At the r²SCAN+rVV10 with HSE06 band edges level, a V_La center in rock-salt lanthanum monophosphide (remark: further charges may be stable) shows an unpaired electron count at charge +2 of 1.
According to r²SCAN+rVV10, the (10-1) surface of BaIn2P2 (space group P2_1/m, #11) (outermost layer In, subsurface 2 P, from the bulk band edges) has an electron affinity of 3.01 eV.
At the r²SCAN level, the (101) surface of SrPtAuSn2 (space group P4/nmm, #129) (outermost layer a half layer of Sr, subsurface AuSn) shows a displacement of surface strontium atoms away from the middle of the slab of -0.39 angstrom.
At the r²SCAN level, a dilute Nb solute in CrNiP (space group Pnma) (remark: it replaces Cr; with a chemical potential of -0.87 eV for the replaced atom) shows a heat of solution with respect to the pure elemental solute of -1.38 eV.
At the r²SCAN level, Ba2Zn2F9 (space group Pnma, #62) shows a magnetization M of 0.08 μ_B/atom.
At the r²SCAN+rVV10 level, CsK2O (space group P-1, #2) shows a basal spacing of the crystal of 7.63 angstrom and a minimum interatomic separation between neighbouring layers of 4.57 angstrom.
At the r²SCAN+rVV10 level, Co2RhTa4Se12 (space group C2/m, #12) shows an exfoliation energy (E_exf) of 22.5 meV Å⁻², an E_exfoliation of 72 meV atom⁻¹, a monolayer density of states at the Fermi level of 0.14 per eV per atom, a work function of the layer of 5.41 eV and a vertical distance between the top and bottom atoms of a layer of 5.22 angstrom.
According to HSE, F on C's site next to interstitial O in 4H-SiC (space group P63mc) has a (+/0) level relative to the valence band maximum of 2.84 eV and a (+/0) level's depth below the conduction band minimum of 0.30 eV.